Cu (111), bare, reaction C6H5S* + H2O → PhSH + OH* at a full inhibitor layer of benzenethiol (bound by PhSH → C6H5S* + ½ H2; 5.4 per nm²), slab cell with a surface area of 1.48 nm² / rev-vdW-DF2//r2SCAN+rVV10 (remark: r2SCAN+rVV10 missed its lab check on layers' densities and losses) / apparent activation energy relative to the separated reactants 0.76 eV / E(adsorbed products) − E(separated reactants) 0.63 eV / ΔE, separated reactants → separated products 0.82 eV / E_des of the gaseous product 0.19 eV
Ru (0001), bare, reaction Ir(acac)3 → C15H20IrO6* + H* (by C-H scission; Ir(acac)3 = tris(acetylacetonato)iridium) at a full inhibitor layer of (dimethylamino)trimethylsilane (bound by SiMe3(NMe2) → SiC5H14N* + ½ H2; 1.9 per nm²), less one molecule per cell,, slab cell with a surface area of 1.57 nm² / rev-vdW-DF2//r2SCAN+rVV10 (remark: not checked against measurements) / apparent activation energy relative to the separated reactants -0.76 eV / activation energy Ea referenced to the adsorbed state 0.05 eV / shift of the transition-state energy by the inhibitor, inhibited less uninhibited surface, each at its best site 1.69 eV / E(adsorbed products) − E(separated reactants) -1.15 eV
bare Si-Co-Si-terminated CoSi2(111) surface, reaction MoO2Cl2 → MoO2Cl* + Cl* at a full inhibitor layer of aniline (bound by aniline → C6H6N* + H*; 3.6 per nm²), slab cell with a surface area of 1.10 nm² / r2SCAN+rVV10 (remark: not checked against measurements; from a constrained structure, not a true saddle; the inhibitors move aside, over an unknown barrier; the top may be a constrained point on the way into the layer) / apparent activation energy relative to the separated reactants 0.23 eV / shift of the transition-state energy by the inhibitor, inhibited less uninhibited surface, each at its best site 3.51 eV
amorphous SiO2 with 4.1 OH/nm², reaction O-[C3H9Si]* + Mo(MeCp)(CO)2(NO) → O-Mo(CO)2(NO)* + [C3H9Si]MeCp (Mo(MeCp)(CO)2(NO) = dicarbonyl(methylcyclopentadienyl)(nitrosyl)molybdenum) at a full inhibitor layer of (dimethylamino)trimethylsilane (bound by SiMe3(NMe2) + H* → SiC3H9* + C2H7N; 2.8 per nm²), less one molecule per cell,, slab cell with a surface area of 1.45 nm² / r2SCAN+rVV10 (remark: not checked against measurements; a higher saddle may lie on the way; an unconfirmed saddle; one patch of a glass that a learned potential made; the slab has a lower form) / apparent activation energy relative to the separated reactants 2.88 eV / activation energy Ea referenced to the adsorbed state 3.59 eV
hydroxylated m-HfO2(-111) (2.3 terminal OH/nm², 2.3 bridging OH/nm²), reaction [C6H6N]* + Ru(EtCp)2 → EtCp* + [C6H6N]Ru(EtCp) (Ru(EtCp)2 = bis(ethylcyclopentadienyl)ruthenium) at a full inhibitor layer of aniline (bound by aniline + OH* → C6H6N* + H2O; 4.6 per nm²), less one molecule per cell,, slab cell with a surface area of 1.31 nm² / ωB97M-V//r2SCAN+rVV10 (remark: not checked against measurements; from a constrained structure, not a true saddle) / apparent activation energy relative to the separated reactants 5.62 eV / activation energy Ea referenced to the adsorbed state 6.57 eV
tungsten (110) surface with an ordered (2×1) oxygen adlayer in three-fold hollows at half-monolayer coverage, reaction Ru(EtCp)2 → C14H17Ru* + H* (by C-H scission, on the surface's metal atoms; Ru(EtCp)2 = bis(ethylcyclopentadienyl)ruthenium) at a full inhibitor layer of (dimethylamino)trimethylsilane (bound by SiMe3(NMe2) → SiC3H9* + C2H6N*; 1.2 per nm²), slab cell with a surface area of 1.70 nm² / rev-vdW-DF2//r2SCAN+rVV10 (remark: not checked against measurements) / apparent activation energy relative to the separated reactants 0.61 eV / activation energy Ea referenced to the adsorbed state 1.55 eV / shift of the transition-state energy by the inhibitor, inhibited less uninhibited surface, each at its best site 0.87 eV / E(adsorbed products) − E(separated reactants) -0.07 eV
bare TiN(100), reaction MoCl5 → MoCl4* + Cl* at a full inhibitor layer of 1,3-diisopropylimidazol-2-ylidene (bound by IiPr → C9H15N2* + ½ H2; 1.7 per nm²), less one molecule per cell,, 1.78 nm² cell / rev-vdW-DF2//r2SCAN+rVV10 (remark: not checked against measurements; its electronic state is in doubt) / apparent activation energy relative to the separated reactants -5.00 eV / activation energy Ea referenced to the adsorbed state 0.81 eV / shift of the transition-state energy by the inhibitor, inhibited less uninhibited surface, each at its best site -0.17 eV / E(adsorbed products) − E(separated reactants) -5.95 eV